* substitutional N on the Si site near the Si(001) surface covered with SiO2, site bonded to 2 O + 2 Si, 1.5 Å into Si from interface 2: HISS (remark: one site in one model; shallow levels aren't counted; a nearby site is lower; a lower state of another sort isn't counted; includes a wider rearrangement of the stack; its rebonding leaves an atom further out short of a bond) thermodynamically stable charge state with the Fermi level at the Si valence band maximum 1 e, q(E_F = E_C), Si -1 e
* H_i near the interfaces of the HfO2/SiO2/Si(001) stack, 1.3 Å into amorphous HfO2 from interface 3 (the second SiO2/HfO2 interface), bonded to 1 O at charge +1 and to 2 Hf at charge -1: HISS (remark: one site in one model; shallow levels aren't counted; includes a wider rearrangement of the stack) thermodynamically stable charge state with the Fermi level at the Si valence band maximum 1 e, q(E_F = E_C), Si -1 e
* F-decorated O vacancy close to the interface of Si4O5N2 on Si(001), in the amorphous Si4O5N2, 4.7 Å away from interface 1: HSE06 (remark: one site in one model; shallow levels aren't counted; its depth differs with its charge) thermodynamically stable charge state with the Fermi level at the Si valence band maximum 1 e, q(E_F = E_C), Si 0.00 e
* Si vacancy decorated with 2 H atoms near the interface of Si2N2O on Si(001), 3.5 Å deep in Si, measured from interface 1: HSE06 (remark: one site in one model; shallow levels aren't counted; includes a wider rearrangement of the stack; a broken-symmetry spin state) thermodynamically stable charge state with the Fermi level at the Si valence band maximum 2 e, q(E_F = E_C), Si 0.00 e